Computed values

Within r²SCAN+D3(BJ), a neutral Cl interstitial in LiZnCl3 [C2/m] (30-atom cell) is found to have a net spin moment of the cell of 1 μB and a largest spin moment on one atom of 0.473 μB.

Within HSE06, AuCu3-type UPb3 [Pm-3m] (remark: not the ground state) is found to have a magnetic moment of 0.7 μB per atom.

BaCaSi(010) surface [Pnma] (5.0 Å film) was studied in HSE06, where its calculated smallest direct gap equals 0.197 eV.

Within r²SCAN, the (001) surface of CoPd2 [I4/mmm] (11.1 Å film) is found to have a mean distance to the nearest neighbour of 2.605 Å, a distance between the film's outermost nuclei of 9.186 Å and a shortest distance between two atoms of 2.591 Å.

Within r²SCAN, the neutral point defect Kr(i) in Sr6N2BiSb [Fm-3m] (30-atom cell, from the pure elements) is found to have a formation energy of 4.6 eV.

Within HISS, the (100) surface of Zr2ZnAl [I4/mmm] (4.3 Å film) is found to have a work function of 3.6 eV.

Within r²SCAN+SOC, the neutral point defect Hf(Nb) in Hf4NbN4 [I4/m] (36-atom cell, from the pure elements) (remark: doubtful: it includes the strain energy of another functional's geometry) is found to have a formation energy of -0.4 eV.

CoNi(001) surface [C2/m] (7.5 Å film) was studied in PBEsol, where its work function equals 5.0 eV.

Ta substituting for Hf in full-Heusler HfNi2Sn [Fm-3m] (1 in 8) was studied in PET-MAD-S 1.6 (machine-learned potential), where its substitution energy equals 1.1 eV.

Within vdW-DF-cx, a (010) film of Rb2AgNbS4 (about 14 Å thick, with Te for the outermost S) is found to have an ionization energy of 4.7 eV.

Within MS-PBEl, A15 Nb3Pt is found to have a density of states within about 0.4 eV of the Fermi level of 1.083 states/eV per atom.

La4YGa5(101) surface [P4/mmm] (14.4 Å film) was studied in LDA, where its density of states within about 0.2 eV of the Fermi level equals 0.754 states/eV per atom.